Calculated properties

Formula  Symmetry  System  Functional  Formation energy [eV per atom]
V4C3  Cmmm  -  r2SCAN  -0.6
RuSc0.267Si0.733  Pm-3m  randomly mixed alloy  r2SCAN  -0.7
Sr2CoOsO6  I4/m  -  r2SCAN  -2.1
LaP0.756Sb0.244  Fm-3m  randomly mixed alloy  r2SCAN+rVV10  -1.7
AgAlTe1.5S0.5  I-42d  random alloy  r2SCAN+rVV10  -0.5
Cu2Zn0.5Mn0.5SiSe4  Pmn2_1  randomly mixed alloy  r2SCAN  -0.5
CuFe0.75Ga0.25S2  I-42d  randomly mixed alloy  r2SCAN  -0.6
HfAl1.5Mn0.5  P6_3/mmc  randomly mixed alloy  r2SCAN  -0.5
Nb0.5Al0.5B2  P6/mmm  random alloy  r2SCAN  -0.4
Pu(HF2)F3  C2/c  -  r2SCAN+rVV10  -3.1
MgBa2Ge2O7  P-42_1m  -  r2SCAN  -2.6
Ga3AgAs2Se2  P-4m2  -  r2SCAN  -0.5
HgTe0.5Se0.5  P3_221  randomly mixed alloy  r2SCAN+rVV10  -0.2
disodium triselenide (Na2Se3)  Pnma  -  r2SCAN  -0.8
double perovskite SFWO  -  -  r2SCAN+U  -2.7
Y0.767Sc0.233Si  Cmcm  randomly mixed alloy  r2SCAN  -0.9
Mn0.5V0.5O2  Pnma  randomly mixed alloy  r2SCAN+U  -2.1
Ni0.625Mg0.375WO4  P2/c  random alloy  r2SCAN+U  -2.2
TiNbGaC  P6_3/mmc  randomly mixed alloy  r2SCAN  -0.8
Mn0.25Nb0.75Rh  P4/mmm  randomly mixed alloy  r2SCAN  -0.4
GaCoBa  P2_1/m  -  r2SCAN+rVV10  -0.2
Gd1.75La0.25O3  P-3m1  randomly mixed alloy  r2SCAN  -3.7
Sr0.125Ba0.875Cu2O2  I4_1/amd  randomly mixed alloy  r2SCAN  -1.5
Al3Ge  Pm-3m  -  r2SCAN  0.2
Lu1.5In0.5O3  Ia-3  randomly mixed alloy  r2SCAN  -3.3
Ti0.25Fe0.75Pt3  Pm-3m  randomly mixed alloy  r2SCAN  -0.5
Ruddlesden-Popper Mn2Sr3O7  -  -  r2SCAN+U  -2.7
BiLu2O2  I4/mmm  -  r2SCAN  -2.9
Lu2Ru0.75Ti1.25O7  Fd-3m  randomly mixed alloy  r2SCAN  -3.1
AgOs4Zr5  P4/mmm  -  r2SCAN  -0.5
Hf0.5Sc0.5Ru  Pm-3m  randomly mixed alloy  r2SCAN  -0.8
Co0.25Mn0.75Sn2  I4/mcm  randomly mixed alloy  r2SCAN  0.0